Calculated properties

At the DFT-r2SCAN level, Re substituting for Mn in NbMnRu2 (P4/mmm) (1 in 8) shows a density of states within about 0.4 eV of the Fermi energy of 0.543 states/eV per atom, a near-EF spin polarization of 28.25 %, a total magnetic moment per cell of 28.94 μB and a maximum local spin moment of 3.698 μB. At the DFT-HSE06 level, Sn_{V} in calcium metavanadate (C2/c, No. 15) (site fraction 1/8) shows a theoretical largest gap near EF of 2.688 eV, a theoretical energy gap between occupied and unoccupied states of 2.688 eV, a total magnetic moment per cell of 1 μB and a maximum local spin moment of 0.842 μB. According to DFT-PBEsol, V_{Y}^0 in YScIn2N4 (Cmmm, No. 65) (pure-element reservoirs, 32-atom supercell) has a defect formation enthalpy ΔHf of 8.56 eV. According to optPBE-vdW, Bi substituting for Ti in TiRh3 (Pm-3m) (11.1% Bi) has a density of states within about 0.4 eV of the Fermi energy of 0.882 states/eV per atom. According to DFT (LDA), the (110) face of Ag4Si (P-42_1c, No. 114) (7.7 Å thick) (remark: doubtful: it includes the strain energy of another functional's geometry) has a surface energy σ of 1.20 J/m2. At the DFT-PBEsol level, the (010) face of InSn3Bi (P2_1/m, No. 11) (6.0 Å thick) shows a ⟨dNN⟩ of 3.085 angstrom, an extent of the slab's atomic coordinates along the surface normal of 4.155 angstrom and a min. internuclear distance of 3.015 angstrom. According to DFT-PBEsol, the (101) surface of RhSn2 (I4/mcm) (4.2 Å film) has a surface energy σ of 1.02 J/m2. At the HISS level, As substituting for S (site 3 of 5) in a sheet of Hf2Zr2S5Te3 (1 in 15) (remark: doubtful) shows a workfunction of 5.90 eV.